| Formula | Space group | Functional | Result |
|---|---|---|---|
| güggenite (Cu2MgO3) | - | DFT-r2SCAN | bulk modulus B 112 GPa |
| BaSrCdSbP | Cmc21 | r2SCAN+rVV10 | energy separation ΔE to the next valence band 0.22 eV |
| AgCdGaTe3 | Cm | r2SCAN+rVV10 shifted to the HSE06 gap | real part of the refractive index for E ∥ b at 589 nm 3.10; principal refractive index at 589 nm (31° from a) 3.20; principal refractive index at 589 nm (axis inclined 56° to c) 3.25 |
| TaFeNiPt | Pmmm | DFT-r2SCAN | average volume per atom 13.6 Å³ per atom |
| HfCoZn | Cmcm | DFT-r2SCAN | interband contribution to ε_2 at 3 eV 15; interband contribution to ε_2 at 5 eV 8.6 |
| Hf2Ni2InBi | I-42d | DFT-r2SCAN | ΔE_f -0.47 eV per atom |
| TlMgF5 | C2/c | DFT-r2SCAN | m_h* (10° from a) 5.7 m_e; hole mass 10° off the ab-plane normal 15 m_e; effective mass of holes in the b direction 21 m_e |
| RbHgScF6 | P312 | DFT-r2SCAN | r²SCAN energy gap without spin-orbit interaction 4.01 eV |